1. Ag3TlZrS4 [P-43m]: r2SCAN meta-GGA (remark: doubtful) electron band mass 0.66 mₑ
2. potassium hexafluorotantalate [R-3m]: DD-r2SCANH onset energy of strong light absorption (abs. coeff. 10/μm) 12.64 eV, reflectance (589 nm) 2.366 %, refractive index at 589 nm 1.363, extinction coefficient at 589 nm 0.000, refractive index at 193 nm 1.405, extinction coefficient at 193 nm 0.000
3. Sc3CoPb3Ge2 [P-62m], on the lattice of Sc3CoGa3Ge2: HSE06 hybrid DFT calculated band-gap energy 0.00 eV
4. BaSbAsO6 [P312]: MACE-MPA-0 (machine-learned potential) C44 36.22 GPa, Poisson's ratio (Hill) 0.282, isotropic aggregate VP 5.457 km s⁻¹, polycrystalline shear wave velocity 3.007 km s⁻¹, Debye temperature derived from elastic moduli 402.5 K
5. hexagonal Laves phase Mn2Co3Ge [P63/mmc]: r2SCAN meta-GGA a 4.769 angstrom, c 7.793 angstrom, density ρ 7.773 g/cm3, average nearest-neighbor distance 2.468 angstrom, minimum first-shell coordination distance d_min of Mn 2.769 angstrom, longest center-to-vertex distance in the Mn coordination polyhedron 2.960 angstrom [experiment: a = 4.803, c = 7.739 Å (λ1, MgZn2 type)]
6. Co3Ga2Al [I4/mmm], I4/mmm order with 67% unlike pairs: SevenNet-0 (machine-learned potential) polycrystalline shear wave velocity 2.802 km s⁻¹, Debye temperature derived from elastic moduli 411.3 K
7. BaRuSbO6 [P312]: SevenNet-0 (machine-learned potential) wavenumber of the lowest-lying optical phonon at the Brillouin zone centre (negative if imaginary) 84.68 1/cm
8. SnCdS2 [P-3m1], on the lattice of SnHgS2: PET-OMat-S (machine-learned potential) (remark: doubtful: it relaxed to a cell whose proportions differ from the given one's by over 8%) C44 0.66 GPa, Poisson's ratio (Hill) 0.271
9. rhombohedral Lu6MoO12 [R-3]: DFT (PBEsol) directional harmonic mean hole mass ⟨1/mh*⟩⁻¹ 2.012 mₑ
10. HfZr3Ti4Ge4 [Amm2], -3.6% biaxial strain in the (010) plane: r2SCAN meta-GGA longest center-to-vertex distance in the Hf coordination polyhedron 2.831 angstrom, strain perpendicular to the (010) plane 2.346 %
11. Pd2NiSi4 [C2/m]: DFT (PBEsol) (remark: doubtful: it relaxed to a cell whose proportions differ from the given one's by over 8%) compression modulus 158 GPa
12. LiRu3C [Pm-3m], on the lattice of LiFe3C: MS-PBEl N(E) within ~0.2 eV of EF 1.005 states/eV per atom
13. ferroelectric lithium tantalate [R3c], +2% uniaxial strain along [1-100], other dimensions held: PET-OMAD-S (machine-learned potential) strain energy per atom 2.847 meV atom⁻¹, uniaxial tensile stress (negative in compression) 4.223 GPa
14. WCr10 [C2/m], +1% biaxial strain in the (010) plane: r2SCAN+rVV10+SOC N(E) within ~0.4 eV of EF 0.668 states/eV per atom
15. Zr4TiN5 [R-3m]: r2SCAN+rVV10 N(E) within ~0.2 eV of EF 0.356 states/eV per atom
16. SiGeS4 [I-4], -3% biaxial strain in the (100) plane: HSE12s calculated band-gap energy 3.70 eV
17. CdZn7S6Se2 [P3m1]: Stillinger-Weber (force field) shear modulus (VRH average) 32.38 GPa, isotropic Young's modulus in the Voigt–Reuss–Hill (VRH) scheme 85.75 GPa, C11 123.3 GPa, C12 58.27 GPa, C13 57.97 GPa, C33 138.2 GPa
18. Hf2Zr2CrN5 [Immm], no spin: DFT (PBEsol) a 3.153 angstrom, unit cell dimension b 4.471 angstrom, c 15.57 angstrom, density ρ 10.01 g/cm3, average nearest-neighbor distance 2.192 angstrom
19. WPd2NiGe2 [P-4m2]: PET-OMat-S (machine-learned potential) shear modulus (VRH average) 11.94 GPa, isotropic Young's modulus in the Voigt–Reuss–Hill (VRH) scheme 34.99 GPa, C11 174.2 GPa, C12 166.3 GPa, C13 142.3 GPa, C33 257.9 GPa
20. V5CrFe4 [P4/mmm]: rVV10 formation energy per atom -0.15 eV per atom
21. Mn2IrCo2PdGa2 [Fmm2]: r2SCAN meta-GGA net spin moment 1.27 Bohr magnetons per atom
22. BeZn3TeS3 [Amm2]: DFT (PBEsol) directional harmonic mean hole mass ⟨1/mh*⟩⁻¹ 0.333 mₑ, shear modulus (VRH average) 35.57 GPa, isotropic Young's modulus in the Voigt–Reuss–Hill (VRH) scheme 91.69 GPa, median optical transition energy 5.718 eV, Poisson's ratio (Hill) 0.289
23. NbMnSe5 [P21/m]: HSE06 hybrid DFT (remark: not the ground state) calculated band-gap energy 0.00 eV
24. Rb2LaReN4 [I-4]: r2SCAN meta-GGA (remark: doubtful) directional harmonic mean hole mass ⟨1/mh*⟩⁻¹ 2.526 mₑ